Relaxed structures from a DFT study of C on N's site at the coherent twin boundary through the cations on (111) in ZrN (Fm-3m)

They can include metastable forms and reference structures, such as a clean host or a free molecule. Learned potentials proposed many of the starting structures, and made any amorphous part.

A guest at one site (CN125Zr126), relaxed in r2SCAN:
252
Lattice="9.7285 0 0 -4.8643 8.4252 0 0 0 37.2119" pbc="T T T"
Zr 1.622 0.936 1.269
Zr 4.864 0.939 1.27
Zr 8.107 0.936 1.269
Zr 0 3.742 1.274
Zr 3.246 3.743 1.27
Zr 6.483 3.743 1.27
Zr -1.624 6.554 1.274
Zr 1.624 6.554 1.274
Zr 4.864 6.553 1.269
N 0 1.869 2.586
N 3.238 1.87 2.587
N 6.49 1.87 2.587
N -1.623 4.68 2.577
N 1.623 4.68 2.577
N 4.864 4.686 2.587
N -3.245 7.49 2.586
N 0 7.491 2.577
N 3.245 7.49 2.586
Zr 0 0 3.9
Zr -1.622 2.817 3.899
Zr 1.622 2.817 3.899
Zr 4.864 2.808 3.9
Zr -3.235 5.612 3.899
Zr 0 5.617 3.884
Zr 3.235 5.612 3.899
Zr -1.614 8.421 3.899
Zr 1.614 8.421 3.899
N 1.625 0.938 5.246
N 8.103 0.938 5.246
N 0 3.748 5.247
N 4.864 6.549 5.246
N -1.618 6.551 5.247
N 1.618 6.551 5.247
N 4.864 0.939 5.256
N 3.246 3.743 5.256
N 6.483 3.743 5.256
Zr 0 1.856 6.589
Zr 3.243 1.872 6.566
Zr 6.486 1.872 6.566
Zr -1.619 4.682 6.561
Zr 1.619 4.682 6.561
Zr 4.864 4.681 6.566
Zr -3.257 7.497 6.589
Zr 0 7.487 6.561
Zr 3.257 7.497 6.589
N -1.627 2.821 7.845
N 1.627 2.821 7.845
N 4.864 2.808 7.843
N -3.235 5.606 7.845
N 0 5.617 7.845
N 3.235 5.606 7.845
N -1.608 8.424 7.845
N 1.608 8.424 7.845
C 0 0 7.86
Zr 1.635 0.944 9.242
Zr 4.864 0.937 9.25
Zr 8.094 0.944 9.242
Zr 3.243 3.744 9.25
Zr 6.485 3.744 9.25
Zr 0 3.751 9.248
Zr -1.616 6.55 9.248
Zr 1.616 6.55 9.248
Zr 4.864 6.538 9.242
N 0 5.617 10.65
N 0 0 10.671
N -1.616 2.817 10.655
N 1.616 2.817 10.655
N 4.864 2.808 10.65
N -3.232 5.617 10.655
N 3.232 5.617 10.655
N -1.616 8.416 10.655
N 1.616 8.416 10.655
Zr 0 1.873 11.93
Zr 3.242 1.872 11.929
Zr 6.487 1.872 11.929
Zr -1.62 4.681 11.933
Zr 1.62 4.681 11.933
Zr 4.864 4.682 11.929
Zr -3.242 7.489 11.93
Zr 0 7.488 11.933
Zr 3.242 7.489 11.93
N 1.622 0.936 13.239
N 4.864 0.937 13.239
N 8.107 0.936 13.239
N 0 3.743 13.242
N 3.244 3.744 13.239
N 6.485 3.744 13.239
N -1.623 6.554 13.242
N 1.623 6.554 13.242
N 4.864 6.553 13.239
Zr 0 0 14.589
Zr 3.243 0 14.591
Zr 6.486 0 14.591
Zr -1.622 2.808 14.591
Zr 1.622 2.808 14.591
Zr 4.864 2.808 14.591
Zr -3.243 5.616 14.591
Zr 0 5.617 14.594
Zr 3.243 5.616 14.591
N 0 1.872 15.911
N 3.243 1.872 15.91
N 6.485 1.872 15.91
N -1.622 4.68 15.912
N 1.622 4.68 15.912
N 4.864 4.68 15.91
N -3.243 7.489 15.911
N 0 7.49 15.912
N 3.243 7.489 15.911
Zr 1.622 0.936 17.223
Zr 4.864 0.936 17.223
Zr 8.107 0.936 17.223
Zr 0 3.744 17.224
Zr 3.243 3.744 17.223
Zr 6.486 3.744 17.223
Zr -1.622 6.553 17.224
Zr 1.622 6.553 17.224
Zr 4.864 6.552 17.223
N 0 0 18.551
N 3.243 0 18.552
N 6.486 0 18.552
N -1.621 2.808 18.552
N 1.621 2.808 18.552
N 4.864 2.808 18.552
N -3.243 5.617 18.552
N 0 5.617 18.552
N 3.243 5.617 18.552
Zr 0 1.872 19.88
Zr 3.243 1.872 19.88
Zr 6.486 1.872 19.88
Zr -1.622 4.68 19.88
Zr 1.622 4.68 19.88
Zr 4.864 4.68 19.88
Zr -3.243 7.489 19.88
Zr 0 7.489 19.88
Zr 3.243 7.489 19.88
N 1.621 0.936 21.192
N 4.864 0.936 21.192
N 8.107 0.936 21.192
N 0 3.745 21.192
N 3.243 3.744 21.192
N 6.486 3.744 21.192
N -1.621 6.553 21.192
N 1.621 6.553 21.192
N 4.864 6.553 21.192
Zr 0 0 22.513
Zr 3.243 0 22.513
Zr 6.486 0 22.513
Zr -1.621 2.808 22.513
Zr 1.621 2.808 22.513
Zr 4.864 2.808 22.512
Zr -3.243 5.617 22.513
Zr 0 5.617 22.513
Zr 3.243 5.617 22.513
N 0 1.872 23.864
N 3.243 1.872 23.863
N 6.486 1.872 23.863
N -1.622 4.681 23.864
N 1.622 4.681 23.864
N 4.864 4.68 23.863
N -3.243 7.489 23.864
N 0 7.489 23.864
N 3.243 7.489 23.864
Zr 1.622 0.936 25.171
Zr 4.864 0.936 25.171
Zr 8.107 0.936 25.171
Zr 0 3.745 25.171
Zr 3.243 3.744 25.171
Zr 6.486 3.744 25.171
Zr -1.621 6.553 25.171
Zr 1.621 6.553 25.171
Zr 4.864 6.553 25.171
N 0 0 26.452
N 3.243 0 26.452
N 6.486 0 26.452
N -1.621 2.808 26.452
N 1.621 2.808 26.452
N 4.864 2.808 26.451
N -3.243 5.617 26.452
N 0 5.617 26.451
N 3.243 5.617 26.452
Zr 0 1.872 27.853
Zr 3.243 1.872 27.853
Zr 6.486 1.872 27.853
Zr -1.621 4.681 27.853
Zr 1.621 4.681 27.853
Zr 4.864 4.681 27.853
Zr -3.243 7.489 27.853
Zr 0 7.489 27.853
Zr 3.243 7.489 27.853
N 0 0 29.257
N 3.243 0 29.255
N 6.485 0 29.255
N -1.621 2.809 29.255
N 1.621 2.809 29.255
N 4.864 2.808 29.253
N -3.242 5.617 29.255
N 0 5.617 29.253
N 3.242 5.617 29.255
Zr 1.623 0.937 30.53
Zr 4.864 0.937 30.533
Zr 8.106 0.937 30.53
Zr 0 3.746 30.533
Zr 3.244 3.744 30.533
Zr 6.485 3.744 30.533
Zr -1.62 6.552 30.533
Zr 1.62 6.552 30.533
Zr 4.864 6.551 30.53
N 0 1.87 31.84
N 3.241 1.871 31.842
N 6.487 1.871 31.842
N -1.621 4.681 31.841
N 1.621 4.681 31.841
N 4.864 4.683 31.842
N -3.245 7.49 31.84
N 0 7.489 31.841
N 3.245 7.49 31.84
Zr 0 0 33.196
Zr -1.621 2.81 33.194
Zr 1.621 2.81 33.194
Zr 4.864 2.808 33.193
Zr -3.241 5.616 33.194
Zr 0 5.617 33.194
Zr 3.241 5.616 33.194
Zr -1.62 8.424 33.194
Zr 1.62 8.424 33.194
N 1.623 0.937 34.511
N 4.864 0.938 34.514
N 8.106 0.937 34.511
N 0 3.744 34.514
N 3.245 3.744 34.514
N 6.484 3.744 34.514
N -1.622 6.553 34.514
N 1.622 6.553 34.514
N 4.864 6.552 34.511
Zr 0 1.87 35.825
Zr 3.242 1.872 35.825
Zr 6.487 1.872 35.825
Zr -1.622 4.68 35.821
Zr 1.622 4.68 35.821
Zr 4.864 4.682 35.825
Zr -3.245 7.49 35.825
Zr 0 7.489 35.821
Zr 3.245 7.49 35.825
N 4.864 2.808 37.148
N 0 0 37.156
N -1.621 2.81 37.152
N 1.621 2.81 37.152
N -3.241 5.617 37.152
N 0 5.617 37.153
N 3.241 5.617 37.152
N -1.62 8.424 37.152
N 1.62 8.424 37.152

A guest at one site (CN125Zr126), relaxed in r2SCAN:
252
Lattice="9.7285 0 0 -4.8643 8.4252 0 0 0 37.2119" pbc="T T T"
Zr 1.621 6.553 1.248
Zr 1.621 0.936 1.265
Zr 4.871 0.932 1.269
Zr 8.1 0.932 1.269
Zr 6.486 3.745 1.265
Zr 0 3.752 1.269
Zr 3.243 3.752 1.269
Zr -1.615 6.549 1.269
Zr 4.858 6.549 1.269
N -0.004 1.874 2.573
N 3.247 1.874 2.573
N 6.486 1.875 2.587
N -1.624 4.679 2.587
N 1.621 4.686 2.579
N 4.867 4.679 2.587
N -3.243 7.485 2.573
N 0.005 7.486 2.579
N 3.238 7.486 2.579
Zr 0.014 0.008 3.912
Zr 3.229 0.008 3.912
Zr -1.623 2.809 3.903
Zr 1.621 2.793 3.912
Zr 4.865 2.809 3.903
Zr -3.243 5.615 3.903
Zr 0.008 5.621 3.894
Zr 3.235 5.621 3.894
Zr 1.621 8.416 3.894
C 1.621 0.936 5.248
N 4.882 0.936 5.255
N 8.09 0.936 5.255
N 6.486 3.745 5.26
N -0.008 3.76 5.255
N 3.251 3.76 5.255
N -1.613 6.538 5.255
N 4.855 6.538 5.255
N 1.621 6.553 5.26
Zr 0.017 1.863 6.561
Zr 3.226 1.863 6.561
Zr 6.486 1.878 6.581
Zr -1.626 4.678 6.581
Zr 1.621 4.679 6.568
Zr 4.869 4.678 6.581
Zr -3.243 7.508 6.561
Zr -0.001 7.49 6.568
Zr 3.244 7.49 6.568
N 0.001 5.617 7.847
N 3.242 5.617 7.847
N 1.621 8.424 7.847
N 1.621 2.815 7.859
N 4.873 2.813 7.854
N 8.099 2.813 7.854
N 6.486 5.607 7.854
N -1.616 8.422 7.859
N 4.858 8.422 7.859
Zr 1.621 0.936 9.254
Zr 4.865 0.937 9.252
Zr 8.106 0.937 9.252
Zr -0.001 3.745 9.252
Zr 3.244 3.745 9.252
Zr 6.486 3.745 9.262
Zr -1.622 6.552 9.252
Zr 1.621 6.553 9.251
Zr 4.864 6.552 9.252
N 3.244 -0.001 10.655
N 6.486 0.001 10.654
N 9.727 -0.001 10.655
N -1.62 2.808 10.656
N 1.621 2.81 10.655
N 4.863 2.808 10.656
N -3.243 5.618 10.656
N -0.001 5.616 10.654
N 3.243 5.616 10.654
Zr 0.001 1.872 11.932
Zr 3.242 1.872 11.932
Zr 6.486 1.871 11.933
Zr -1.62 4.681 11.933
Zr 1.621 4.68 11.93
Zr 4.863 4.681 11.933
Zr -3.243 7.49 11.932
Zr 0 7.489 11.93
Zr 3.243 7.489 11.93
N 1.621 0.936 13.242
N 4.864 0.936 13.241
N 8.107 0.936 13.241
N 0 3.745 13.241
N 3.243 3.745 13.241
N 6.486 3.745 13.239
N -1.621 6.553 13.241
N 1.621 6.553 13.239
N 4.864 6.553 13.241
Zr 0 0 14.593
Zr 3.243 0 14.593
Zr 6.486 0 14.593
Zr -1.622 2.809 14.593
Zr 1.621 2.809 14.593
Zr 4.865 2.809 14.593
Zr -3.243 5.616 14.593
Zr 0 5.617 14.593
Zr 3.242 5.617 14.593
N 0 1.872 15.912
N 3.242 1.872 15.912
N 6.486 1.872 15.912
N -1.621 4.681 15.912
N 1.621 4.681 15.912
N 4.864 4.681 15.912
N -3.243 7.49 15.912
N 0 7.489 15.912
N 3.243 7.489 15.912
Zr 1.621 0.936 17.223
Zr 4.864 0.937 17.223
Zr 8.107 0.937 17.223
Zr 0 3.744 17.223
Zr 3.243 3.744 17.223
Zr 6.486 3.745 17.223
Zr -1.622 6.553 17.223
Zr 1.621 6.553 17.223
Zr 4.865 6.553 17.223
N 0 0 18.552
N 3.243 0 18.552
N 6.486 0 18.552
N -1.622 2.808 18.552
N 1.621 2.809 18.552
N 4.864 2.808 18.552
N -3.243 5.617 18.552
N 0 5.617 18.552
N 3.243 5.617 18.552
Zr 0 1.872 19.881
Zr 3.243 1.872 19.881
Zr 6.486 1.872 19.88
Zr -1.621 4.681 19.88
Zr 1.621 4.681 19.881
Zr 4.864 4.681 19.88
Zr -3.243 7.489 19.881
Zr 0 7.489 19.881
Zr 3.242 7.489 19.881
N 1.621 0.936 21.192
N 4.864 0.936 21.192
N 8.107 0.936 21.192
N 0 3.744 21.192
N 3.243 3.744 21.192
N 6.486 3.745 21.191
N -1.622 6.553 21.192
N 1.621 6.553 21.192
N 4.864 6.553 21.192
Zr 0 0 22.512
Zr 3.243 0 22.512
Zr 6.486 0 22.511
Zr -1.622 2.809 22.512
Zr 1.621 2.809 22.512
Zr 4.864 2.809 22.512
Zr -3.243 5.617 22.512
Zr 0 5.617 22.511
Zr 3.243 5.617 22.511
N 0 1.872 23.863
N 3.243 1.872 23.863
N 6.486 1.872 23.863
N -1.621 4.681 23.863
N 1.621 4.681 23.863
N 4.864 4.681 23.863
N -3.243 7.489 23.863
N 0 7.489 23.863
N 3.243 7.489 23.863
Zr 1.621 0.936 25.171
Zr 4.864 0.936 25.171
Zr 8.107 0.936 25.171
Zr 0 3.744 25.171
Zr 3.243 3.744 25.171
Zr 6.486 3.745 25.17
Zr -1.622 6.553 25.171
Zr 1.621 6.553 25.17
Zr 4.864 6.553 25.171
N 0 0 26.45
N 3.243 0 26.45
N 1.621 2.809 26.45
N 6.486 0 26.45
N -1.622 2.809 26.451
N 4.864 2.809 26.451
N -3.243 5.617 26.451
N 0 5.617 26.45
N 3.243 5.617 26.45
Zr 0 1.872 27.851
Zr 3.242 1.872 27.851
Zr 6.486 1.872 27.852
Zr -1.622 4.681 27.852
Zr 1.621 4.681 27.851
Zr 4.864 4.681 27.852
Zr -3.243 7.49 27.851
Zr 0 7.489 27.851
Zr 3.243 7.489 27.851
N 0.001 0 29.252
N 3.242 0 29.252
N 6.486 0 29.253
N -1.621 2.808 29.254
N 1.621 2.808 29.252
N 4.864 2.808 29.254
N -3.243 5.617 29.254
N 0 5.617 29.253
N 3.243 5.617 29.253
Zr 1.621 0.936 30.535
Zr 4.864 0.935 30.53
Zr 8.108 0.935 30.53
Zr 0.001 3.745 30.53
Zr 3.241 3.745 30.53
Zr 6.486 3.745 30.53
Zr -1.62 6.554 30.53
Zr 1.621 6.553 30.533
Zr 4.863 6.554 30.53
N -0.003 1.874 31.839
N 3.245 1.874 31.839
N 6.486 1.875 31.84
N -1.623 4.68 31.84
N 1.621 4.679 31.841
N 4.866 4.68 31.84
N -3.243 7.486 31.839
N -0.001 7.49 31.841
N 3.244 7.49 31.841
Zr 0.001 0.001 33.191
Zr 3.242 0.001 33.191
Zr 6.486 0 33.19
Zr -1.619 2.807 33.193
Zr 1.621 2.807 33.191
Zr 4.862 2.807 33.193
Zr -3.243 5.62 33.193
Zr 0 5.617 33.19
Zr 3.243 5.617 33.19
N 1.621 0.936 34.514
N 4.865 0.935 34.51
N 8.106 0.935 34.51
N 0.001 3.746 34.51
N 3.242 3.746 34.51
N 6.486 3.745 34.506
N -1.62 6.553 34.51
N 1.621 6.553 34.511
N 4.863 6.553 34.51
Zr -0.002 1.873 35.822
Zr 3.244 1.873 35.822
Zr 6.486 1.874 35.823
Zr -1.623 4.68 35.823
Zr 1.621 4.679 35.825
Zr 4.866 4.68 35.823
Zr -3.243 7.487 35.822
Zr -0.002 7.49 35.825
Zr 3.244 7.49 35.825
N 6.486 0.003 37.145
N -0.003 5.615 37.145
N 3.246 5.615 37.145
N 0.002 0.001 37.153
N 3.24 0.001 37.153
N -1.618 2.806 37.155
N 1.621 2.806 37.153
N 4.861 2.806 37.155
N -3.243 5.621 37.155

A guest at one site (CN125Zr126), relaxed in r2SCAN:
252
Lattice="9.7285 0 0 -4.8643 8.4252 0 0 0 37.2119" pbc="T T T"
Zr 1.634 0.943 1.28
Zr 4.852 0.943 1.28
Zr 8.107 0.93 1.265
Zr -0.004 3.747 1.273
Zr 3.243 3.73 1.28
Zr 6.49 3.747 1.273
Zr -1.621 6.548 1.273
Zr 1.627 6.556 1.265
Zr 4.859 6.556 1.265
N -0.011 1.872 2.586
C 3.243 1.872 2.589
N 6.497 1.872 2.586
N -1.621 4.681 2.582
N 1.616 4.691 2.586
N 4.869 4.691 2.586
N -3.249 7.48 2.586
N 0.006 7.48 2.586
N 3.243 7.489 2.581
Zr 3.243 0.013 3.898
Zr -1.621 2.818 3.912
Zr 1.632 2.802 3.898
Zr 4.853 2.802 3.898
Zr -3.235 5.612 3.912
Zr -0.008 5.612 3.912
Zr 3.243 5.625 3.906
Zr 1.629 8.421 3.906
Zr 4.857 8.421 3.906
N 1.619 0.935 5.266
N 4.866 0.935 5.266
N 8.107 0.936 5.259
N -0.007 3.749 5.269
N 3.243 3.747 5.266
N 6.493 3.749 5.269
N -1.621 6.544 5.269
N 1.621 6.553 5.259
N 4.864 6.553 5.259
Zr -0.004 1.873 6.571
Zr 3.243 1.872 6.58
Zr 6.49 1.873 6.571
Zr -1.621 4.681 6.593
Zr 1.618 4.684 6.571
Zr 4.867 4.684 6.571
Zr -3.244 7.485 6.571
Zr 0.001 7.485 6.571
Zr 3.243 7.489 6.572
N 0.001 0.001 7.847
N 3.243 0.001 7.848
N 6.484 0.001 7.847
N 1.622 2.808 7.848
N 4.863 2.808 7.848
N 3.243 5.615 7.847
N 8.107 2.806 7.852
N 0.002 5.618 7.852
N 6.483 5.618 7.852
Zr 1.621 0.936 9.25
Zr 4.865 0.936 9.25
Zr 8.107 0.936 9.25
Zr 0.002 3.744 9.25
Zr 3.243 3.745 9.25
Zr 6.484 3.744 9.25
Zr -1.621 6.555 9.25
Zr 1.622 6.553 9.25
Zr 4.864 6.553 9.25
N 0 0 10.65
N 3.243 0.001 10.652
N 6.485 0 10.65
N -1.621 2.809 10.652
N 1.622 2.808 10.652
N 4.864 2.808 10.652
N -3.242 5.616 10.652
N -0.001 5.616 10.652
N 3.243 5.616 10.65
Zr 0 1.872 11.934
Zr 3.243 1.872 11.931
Zr 6.486 1.872 11.934
Zr -1.621 4.681 11.933
Zr 1.622 4.681 11.934
Zr 4.864 4.681 11.934
Zr -3.243 7.489 11.934
Zr 0.001 7.489 11.934
Zr 3.243 7.489 11.933
N 1.622 0.937 13.239
N 4.863 0.937 13.239
N 8.107 0.936 13.24
N 0 3.745 13.24
N 3.243 3.744 13.239
N 6.486 3.745 13.24
N -1.621 6.553 13.24
N 1.622 6.553 13.24
N 4.864 6.553 13.24
Zr 0 0 14.59
Zr 3.243 0 14.59
Zr 6.486 0 14.59
Zr -1.621 2.808 14.59
Zr 1.622 2.808 14.59
Zr 4.864 2.808 14.59
Zr -3.243 5.617 14.59
Zr 0 5.617 14.59
Zr 3.243 5.617 14.59
N 0 1.872 15.911
N 3.243 1.872 15.912
N 6.486 1.872 15.911
N -1.621 4.681 15.912
N 1.621 4.681 15.911
N 4.864 4.681 15.911
N -3.243 7.489 15.911
N 0 7.489 15.911
N 3.243 7.489 15.912
Zr 1.621 0.936 17.223
Zr 4.865 0.936 17.223
Zr 8.107 0.936 17.223
Zr 0 3.744 17.223
Zr 3.243 3.745 17.223
Zr 6.485 3.744 17.223
Zr -1.621 6.553 17.223
Zr 1.621 6.553 17.223
Zr 4.865 6.553 17.223
N 0 0 18.551
N 3.243 0 18.551
N 6.486 0 18.551
N -1.621 2.808 18.551
N 1.621 2.808 18.551
N 4.864 2.808 18.551
N -3.243 5.617 18.551
N 0 5.617 18.551
N 3.243 5.617 18.551
Zr 0 1.872 19.879
Zr 3.243 1.872 19.879
Zr 6.486 1.872 19.879
Zr -1.621 4.681 19.879
Zr 1.621 4.68 19.879
Zr 4.864 4.68 19.879
Zr -3.243 7.489 19.879
Zr 0 7.489 19.879
Zr 3.243 7.489 19.878
N 1.621 0.936 21.191
N 4.864 0.936 21.191
N 8.107 0.936 21.191
N 0 3.745 21.191
N 3.243 3.745 21.191
N 6.486 3.745 21.191
N -1.621 6.553 21.191
N 1.622 6.553 21.191
N 4.864 6.553 21.191
Zr 0 0 22.512
Zr 3.243 0 22.511
Zr 6.486 0 22.512
Zr -1.621 2.809 22.512
Zr 1.622 2.808 22.511
Zr 4.864 2.808 22.511
Zr -3.243 5.617 22.512
Zr 0 5.617 22.512
Zr 3.243 5.617 22.512
N 0 1.872 23.862
N 3.243 1.872 23.862
N 6.486 1.872 23.862
N -1.621 4.681 23.862
N 1.621 4.681 23.862
N 4.864 4.681 23.862
N -3.243 7.489 23.862
N 0 7.489 23.862
N 3.243 7.489 23.862
Zr 1.622 0.936 25.169
Zr 4.864 0.936 25.169
Zr 8.107 0.936 25.169
Zr 0 3.745 25.169
Zr 3.243 3.744 25.169
Zr 6.486 3.745 25.169
Zr -1.621 6.553 25.169
Zr 1.621 6.553 25.169
Zr 4.864 6.553 25.169
N 0 0 26.45
N 3.243 0.001 26.45
N 6.486 0 26.45
N -1.621 2.808 26.45
N 1.622 2.808 26.45
N 4.864 2.808 26.45
N -3.243 5.617 26.45
N 0 5.617 26.45
N 3.243 5.617 26.45
Zr 0 1.872 27.851
Zr 3.243 1.872 27.852
Zr 6.486 1.872 27.851
Zr -1.621 4.681 27.852
Zr 1.621 4.681 27.851
Zr 4.864 4.681 27.851
Zr -3.243 7.489 27.851
Zr 0 7.489 27.851
Zr 3.243 7.489 27.852
N 0 0 29.253
N 3.243 -0.001 29.253
N 6.486 0 29.253
N -1.621 2.809 29.252
N 1.621 2.809 29.253
N 4.865 2.809 29.253
N -3.242 5.617 29.252
N 0 5.617 29.252
N 3.243 5.617 29.253
Zr 1.622 0.937 30.529
Zr 4.864 0.937 30.529
Zr 8.107 0.939 30.527
Zr 0 3.745 30.532
Zr 3.243 3.744 30.529
Zr 6.486 3.745 30.532
Zr -1.621 6.553 30.532
Zr 1.619 6.552 30.527
Zr 4.867 6.552 30.527
N -0.001 1.87 31.838
N 3.243 1.872 31.842
N 6.487 1.87 31.838
N -1.621 4.681 31.836
N 1.623 4.683 31.838
N 4.862 4.683 31.838
N -3.246 7.49 31.838
N 0.003 7.49 31.838
N 3.243 7.489 31.839
Zr 0.003 0.002 33.194
Zr 6.482 0.002 33.194
Zr -1.621 2.811 33.19
Zr 1.619 2.81 33.19
Zr 4.866 2.81 33.19
Zr -3.24 5.615 33.19
Zr -0.003 5.615 33.19
Zr 3.243 5.613 33.194
Zr -1.621 8.423 33.19
N 1.623 0.937 34.512
N 4.863 0.937 34.512
N 8.107 0.939 34.505
N 0.004 3.742 34.515
N 3.243 3.743 34.512
N 6.482 3.742 34.515
N -1.621 6.557 34.515
N 1.619 6.551 34.505
N 4.867 6.551 34.505
Zr -0.005 1.869 35.822
Zr 3.243 1.872 35.818
Zr 6.491 1.869 35.822
Zr -1.621 4.681 35.821
Zr 1.622 4.687 35.822
Zr 4.864 4.687 35.822
Zr -3.249 7.487 35.822
Zr 0.006 7.487 35.822
Zr 3.243 7.489 35.803
N 1.615 2.812 37.144
N 4.87 2.812 37.144
N 3.243 5.624 37.146
N -1.621 8.418 37.144
N 1.628 8.422 37.146
N 4.858 8.422 37.146
N -1.621 2.809 37.154
N -3.242 5.616 37.154
N -0.001 5.616 37.154
